DFT results

With ωB97M-V//ωB97X-D3(BJ), we obtain for CBrI⁻(g) → CI⁻(g) + Br(g) (remark: not checked against measurements) a dissociation energy D_0 of 2.99 eV.
Calculations on gaseous NiPr2 (name: diisopropylaminyl radical) with r2SCAN-D4//ωB97X-D3(BJ) (remark: this method's mean absolute error is over its lab check's limit) yield an adiabatic EA of 0.65 eV.
Calculations on a Cl atom (bonded to Mo) of intact adsorbed MoCl5 on bare TiN(100) (coverage 0.86 per nm²) with PBEsol ΔSCF on r2SCAN+rVV10 geometries (remark: not checked against measurements; may be in another magnetic state; a charge-transfer final state, so the main line may lie higher) yield a BE(Cl 2p3/2) + Φ(adsorbate-free surface) − BE(Cl 2p3/2, Cl bonded to H in HCl gas) of -7.08 eV.
Calculations on a recoiling C atom in carbon (C) (space group Fd$\bar{3}$m, No. 227) (4 C nearest neighbours, 184-atom supercell at 0 K, initial velocity ~3° from [110] and 37° from the vector to one of those neighbours, aimed to miss the C atom 2.5 Å ahead by 0.1 Å) with r2SCAN molecular dynamics (remark: not checked against measurements) yield a displacement threshold energy E$_{d}$ for creating a stable defect of any kind of 59.0 eV and a threshold displacement energy for Frenkel pair formation (not necessarily involving the struck atom) of 59.0 eV.
With scalar-relativistic r2SCAN, we obtain for an isolated pair of neutral Mg and Ni atoms (lowest electronic state found) an energy of the HOMO with the atoms 1.6 Å apart of -3.09 eV, an energy of the HOMO with the atoms 1.8 Å apart of -3.82 eV, an energy of the HOMO with the atoms 2 Å apart of -3.94 eV and an energy of the HOMO with the atoms 2.2 Å apart of -4.05 eV.
With a mean-field microkinetic model on r2SCAN+rVV10//rev-vdW-DF2 (worse than guessing on published processes), we obtain for thermal ALD of Ru on Ru(0001) from Ru(Me-amd)2(CO)2, then O2, then CH3OH (doses: 10 Pa for 2 s then 100 Pa for 10 s then 100 Pa for 10 s, with 5 s purges, Me-amd: N,N'-dimethylacetamidinate) (remark: this model missed its lab check; the model has no sink for the precursor's carbon, so any that stays limits growth; self-limited growth, with solid C favoured) a net areal density of Ru atoms added per cycle at 200 °C of 0.82 atoms/nm².
With r2SCAN+SOC + Boltzmann transport with a constant relaxation time, we obtain for the Nb-Au compound Nb$_{3}$Au$_{2}$ (space group I4/mmm, No. 139) (r2SCAN lattice parameters and atomic positions) (remark: the same calculation in r2SCAN missed its lab check on Hall coefficients for a constant mean free path) an initial slope dρ_H/dB of the ordinary Hall resistivity for B ∥ a at 295 K (negative if electron-like) of 2.06 ×10⁻¹⁰ m³/C, a normal Hall coefficient at 295 K in a weak magnetic field parallel to c (negative for n-type conduction) of 1.85 ×10⁻¹⁰ m³/C and an ordinary R$_{H}$ at 295 K (low-field limit, directional average, negative if electron-like) of 1.99 ×10⁻¹⁰ m³/C.
With r2SCAN-D4//ωB97X-D3(BJ), we obtain for the dissociative attachment process e + MoO$_{2}$F → F⁻ + MoO$_{2}$ in the gas phase (remark: not checked against measurements) a thermochemical onset at 0 K of 2.65 eV.